Simulation summary

1. α-quartz SiO2 in P3221, no. 154, complex of a substitutional germanium impurity at the silicon site and hydrogen at an interstitial site, charge -1, C1 symmetry, local vibrational mode: the 2nd highest of 2, a bend or wag of H across its bond to O, in a phonon gap: r2SCAN (remark: its lab check passed, but had no case like this; the structure may be metastable in r2SCAN) harmonic isotopic shift on replacing ¹⁶O with ¹⁸O at a site 0.98 Å from the defect's H -17.8 cm^-1
2. diamond cubic Si in Fd-3m, interstitial N next to interstitial N, charge 0, C2h symmetry, local vibrational mode: the 5th highest of 8, mostly of atoms other than the defect's N and N: r2SCAN change in harmonic vibrational wavenumber upon ¹⁵N labeling of both ¹⁴N atoms in the defect -1.5 cm^-1
3. baddeleyite-type HfO2, complex of a substitutional carbon impurity at the oxygen site and a substitutional titanium impurity at the hafnium site, charge +4, at a 3-fold site of O, C1 symmetry, local vibrational mode: the highest of 3, mainly a stretch of O-C: r2SCAN (remark: its lab check passed, but had no case like this) harmonic isotope shift ν(¹³C) − ν(¹²C) for substitution of the defect C atom -32.1 cm^-1, harmonic isotopic shift on replacing ¹⁶O with ¹⁸O at a site 1.29 Å from the defect's C -26.4 cm^-1
4. GaN, native nitrogen interstitial, charge 0, Cs symmetry, local vibrational mode: the highest of 4, mainly a stretch of N-N: r2SCAN harmonic ¹⁴N → ¹⁵N isotope shift for the defect N atom -20.2 cm^-1, harmonic mode shift Δν on ¹⁵N labelling of one ¹⁴N site 1.35 Å away from the defect N -21.6 cm^-1